Simulation summary

R-3m CsICl2(01-12) on I-42d CuAlTe2(103) / r2SCAN+rVV10 with HSE06 band edges / Ev(CsICl2) - Ev(CuAlTe2): -1.22 eV / Ec(CsICl2) - Ec(CuAlTe2): -0.12 eV